Q: What does ωB97M-V//r²SCAN+rVV10 give for the reaction Ga* + 3 Hacac(g) → Ga vacancy holding 3 H + Ga(acac)3(g) at a top Ga atom (originally bonded to 3 O) on bare (010) face of beta-phase Ga2O3 (1.37 nm² surface cell) (remark: r2SCAN+rVV10 missed its lab check on which materials etch; the surface is metastable, as it has a lower form)?
A: The energy of the overall reaction per atom removed is -4.07 eV.

Task: estimate the RPBE-D3//r²SCAN+rVV10 result for OH adsorbed on bare α-quartz SiO2(0001), closed by siloxane bridges (coverage 0.70 per nm², intact) (remark: not checked against measurements; a bond of the surface opens).
Answer: binding energy to the surface (negative if bound) -1.04 eV

Task: estimate the ωB97X-D3(BJ) result for gaseous IF7⁻ (doublet, anion of: iodine heptafluoride).
Answer: shortest center-to-ligand I-F distance 1.921 Å, max. central atom-ligand distance d(I-F) 2.011 Å, smallest ∠(F–I–F) 74 deg and largest F–I–F bond angle 158 deg

Task: estimate the dielectric-dependent range-separated hybrid r²SCAN result for Mo on Te's site beside a vacancy of Te in the same plane in free-standing monolayer 2H-MoTe2 (remark: the defect holds the carrier little better than the perfect sheet does; such values missed their lab check).
Answer: (-1/-2) CTL above the VBM 1.90 eV, (-1/-2) CTL below the CBM 0.00 eV and defect level ε(-1/-2) with respect to the vacuum level -3.50 eV

Task: estimate the PBEsol on HSE06 geometries result for a Si-for-N substitution (Si_{N}) in wurtzite aluminum nitride (charge +1, spin 1, about Cs symmetry, nucleus: N with 4 Al at 1.87 to 1.91 Å, 3.14 Å from the atom with the most spin, mean of 2 alike).
Answer: isotropic hyperfine parameter A_iso of ¹⁴N 5.12 MHz, ¹⁴N anisotropic hyperfine constant b (A∥ = a + 2b) 2.09 MHz, CQ(¹⁴N) 0.23 MHz and site spin magnetisation (Voronoi-cell integration) 0.080 electrons

Task: estimate the r2SCAN result for the Σ17 (530) symmetric tilt CSL boundary about the [001] axis in fcc Rh (remark: not checked against measurements).
Answer: work of separation, W_sep 3.95 J/m²

Task: estimate the r²SCAN-D4//ωB97X-D3(BJ) result for gaseous Ir(N2)⁺ (triplet, cation of: (dinitrogen)iridium) (remark: the singlet is spin-contaminated, so the true gap is probably about twice this).
Answer: triplet-to-singlet electronic energy change 0.23 eV

Task: estimate the B2GP-PLYP-D3(BJ)//ωB97X-D3(BJ) result for the gas-phase ion-pair formation e⁻ + ZnMe(CH2Ph) → ZnMe⁻ + CH2Ph⁺ + e⁻ (remark: not checked against measurements).
Answer: 0 K thermochemical limit for the reaction 8.97 eV

Task: estimate the r²SCAN+rVV10 result for an isolated Ir adatom on strained Cu(100) (in-plane εxx = εyy = −3%) (remark: this method missed its lab check on metal adatoms).
Answer: adsorption energy relative to the free atom (negative = bound) -4.952 eV

Q: What does r2SCAN give for Fe-doped Σ9 (114)[1-10] symmetric tilt grain boundary in bcc Mo (solute at its minimum-energy site, area per solute 0.84 nm²)?
A: The r_min(Fe–Mo) measured from the solute is 2.47 Å, the Bader charge of solute Fe is -0.42 e, the local magnetic moment of the Fe solute from Hirshfeld analysis is 2.18 Bohr magnetons and the Fe solute Voronoi volume is 14.0 Å³.

Q: What does r2SCAN give for interstitial O in amorphous In-Zn-O with an In/Zn atomic ratio of 5/1 (at a site where it relaxes in charge state 0 to a peroxide ion, with O–In bonds of 2.16 and 2.24 Å on one O and 2.16 and 2.28 Å on the other) (remark: a learned potential made the glass; not checked against measurements, and a related check on crystals missed; a single hole may be bound too weakly; one site in one model; includes a lasting rearrangement of the glass)?
A: The (0/-1) CTL below the CBM is 0.06 eV, the (-1/-2) CTL below the CBM is 0.48 eV, the acceptor ionization energy (0/-1) is 0.69 eV and the (-1/-2) CTL above the VBM is 0.27 eV.

Q: What does r²SCAN+rVV10 give for a parallel bilayer of CdI2-type PbCl2 on InSe in AbbA BcA stacking (stacking notation starts at the bottom, capitals mark anions, common in-plane lattice imposed on the layers) (remark: not checked against measurements)?
A: The valence band edge vs. the vacuum level above the top surface (at 0.19 of the way along Γ→K) is -6.049 eV, the fraction of the VBM probability density in layer 1 from the bottom is 96 %, the fraction of the VBM probability density in layer 2 from the bottom is 4 %, the CBM energy at the Γ point referenced to the top-surface vacuum level is -4.317 eV, the layer-resolved CBM weight (layer 1, numbered bottom to top) is 91 % and the layer-resolved CBM weight (layer 2, numbered bottom to top) is 9 %.

Task: estimate the PBE0-D3(BJ) on r²SCAN+rVV10 geometries result for the reaction Si-O + NH3 → Si-NH2 + H-O of one molecule with one Si-O bond in amorphous SiOₓ with x = 1.75 (modelled as Si40O70) (at one 1.63 Å bond picked as typical, with the attacked Si bonded to 3 O and 1 Si, and the leaving O to 2 Si at an angle of 147° to the bond) (remark: the glass is a bond-switching model).
Answer: computed Eg(Γ) before the molecule arrives 6.37 eV and computed Eg(Γ) of the cell in the reactant complex 6.32 eV

Task: estimate the harmonic transition-state theory on r²SCAN+rVV10//rev-vdW-DF2 result for the reaction W(Cp)* + O* → W* + cyclo[CH(O)CHCHCHCH]* on W(110) (remark: the same calculation in rev-vdW-DF2 missed its lab check on barriers; the saddle is only one stage's, and another may be higher; the barrier may be too low, as DFT didn't follow the whole path; DFT didn't follow the whole path).
Answer: log10 of the forward rate constant in site⁻¹ s⁻¹ at 200 °C and unit coverages -13.9, log10 of the forward rate constant in site⁻¹ s⁻¹ at 300 °C and unit coverages -9.6, log10 of the forward rate constant in site⁻¹ s⁻¹ at 400 °C and unit coverages -6.5 and log₁₀(k_−1/s⁻¹), reverse step, per site with θ = 1 for each reacting adsorbate, T = 300 °C 5.2

Task: estimate the a collision-limit estimate on PBE0-D3(BJ) result for the gas-phase reaction ZnMeI → ZnMe + I (remark: not checked against measurements).
Answer: log₁₀ of the upper-bound high-pressure-limit rate coefficient in s⁻¹ at 200 °C -20.2, log₁₀ of the upper-bound high-pressure-limit rate coefficient in s⁻¹ at 300 °C -13.8 and log₁₀ of the upper-bound high-pressure-limit rate coefficient in s⁻¹ at 400 °C -9.3

Task: estimate the rev-vdW-DF2 result for the reaction Ru(Me-amd)* → Ru(CH3NC(CH3)NCH2)* + H* on Ru/Si-terminated CsCl-type RuSi(110) (Me-amd: N,N'-dimethylacetamidinate) (remark: this method puts whole depositions too far uphill).
Answer: energy of reaction with all species adsorbed separately 0.02 eV

Q: What does ωB97M-V/C-PCM//B3LYP-D4 give for acidic Ga–P hydrolysis (cluster: Ga(OH)2(H2O)-PH2, model for: GaP, etchant: aq. H3O⁺) (extra explicit H2O: 4, etchant: 1 mol/L, reaction type: hydrolysis) (remark: this method missed its lab check; the metal has fewer neighbors than in many solids, so may react far more easily than its film; the metal may hold too few waters; ωB97M-V's barriers on metals are below measured ones)?
A: The activation free energy at 25 °C (largest rise from the reactants or any earlier minimum) is 67.7 kJ mol⁻¹ and the log10 of the Eyring rate constant per bond (s⁻¹) at 25 °C and 1 M etchant is 0.9.

Task: estimate the r²SCAN ΔSCF on HSE06 geometries result for a Si atom (bonded to 3 O at 1.64 to 1.65 Å and 1 Si at 2.62 Å; 1.3 Å from the defect's centre; 3.1 Å into the amorphous SiO2 from the interface) at an O vacancy (charge 0; 3.0 Å into the amorphous SiO2 from the interface) in a stack of SiO2 on Si0.75Ge0.25(001) biaxially strained to the Si lattice constant (remark: atoms' shifts narrowly missed their lab check; one small model of the interface; the alloy is an ordered stand-in; a final state kept from drawing electrons into an empty level; the frozen core made Si's shifts 12% too large in test molecules).
Answer: Si 2p BE shift vs. the same atom without the defect -0.70 eV

Q: What does scalar-relativistic r²SCAN give for an isolated pair of neutral Pd and Ag atoms (lowest electronic state found)?
A: The ΔE from the lowest to the next-lowest electronic configuration found at R = 1.1 Å is 0.77 eV, the ΔE from the lowest to the next-lowest electronic configuration found at R = 1.2 Å is 0.24 eV, the ΔE from the lowest to the next-lowest electronic configuration found at R = 1.3 Å is 0.73 eV, the ΔE from the lowest to the next-lowest electronic configuration found at R = 1.6 Å is 0.91 eV, the ΔE from the lowest to the next-lowest electronic configuration found at R = 1.8 Å is 0.59 eV and the ΔE from the lowest to the next-lowest electronic configuration found at R = 2 Å is 0.45 eV.

Task: estimate the r2SCAN result for a H interstitial complexed with an Al-for-Ga substitution (H_{i}–Al_{Ga}) in alpha-gallium nitride (charge -1, atom: Ga with 1 H at 1.84 Å and 4 N at 1.97 to 2.03 Å, 1.8 Å from the defect).
Answer: ground-state Bader charge of Ga 1.63 e and shift in the QTAIM atomic charge of Ga from its value in the defect-free crystal 0.02 e

Task: estimate the r²SCAN+rVV10 result for the etch step CH2F2(g) → CH2F (on 1 O and 1 Zn) + F (on 1 Zn) (CH2F2 breaking its C-F bond) on bare (10-10) surface of wurtzite ZnO (1.34 nm² surface cell) (remark: charges from the smooth valence density).
Answer: Bader charge on the reacting Zn in the TS 1.30 e, Bader charge on the reacting O in the TS -1.17 e, Bader charge on the reacting C in the TS 0.86 e and Bader charge on the reacting F in the TS -0.67 e

Task: estimate the HSE06 result for N_O in amorphous In-Ga-Zn-O (In:Ga:Zn = 2:1:2) (4-fold O site, pre-defect distances 2.03/2.08 Å to Zn and 2.11/2.25 Å to In) (remark: a learned potential made the glass; not checked against measurements, and a related check on crystals missed; a single hole may be bound too weakly; one site in one model).
Answer: donor ionization energy (+1/0) 0.64 eV, (0/-1) CTL below the CBM 0.74 eV, (+1/0) CTL above the VBM 1.73 eV and acceptor ionization energy (0/-1) 1.64 eV

Q: What does LAK with a full core hole on r²SCAN geometries give for an O atom (neighbours Ga at 1.87 Å (which has 4 O), Zn at 2.00 Å (5 O), In at 2.12 Å (5 O)) in amorphous InGaZnO_x (In/Ga/Zn molar ratio 1/3/2) (pristine, quenched model 1, 1 eV broadening, energies calibrated against the measured ZnO peak) (remark: such values missed their lab check; a learned potential made the glass)?
A: The onset energy of the oxygen K-edge NEXAFS spectrum at the 0.25 Mb level is 531.56 eV, the centre of gravity of the oxygen K-edge X-ray absorption spectrum over 528–548 eV is 538.71 eV, the photon energy of the 1st of 3 absorption maxima at the oxygen K edge is 533.1 eV, the O K-edge photoabsorption peak location (no. 2 of 3) is 537.9 eV and the O K-edge XANES peak position (peak 3 of 3) is 540.3 eV.

Task: estimate the RPA@PBEsol//r²SCAN+rVV10 result for SiH4 adsorbed on Si(111)-(1×1)-F with monolayer F termination of the top Si atoms (molecular adsorbate, areal density 0.87 nm⁻²) (remark: not checked against measurements; an idealized termination).
Answer: binding energy to the surface (negative if bound) -0.09 eV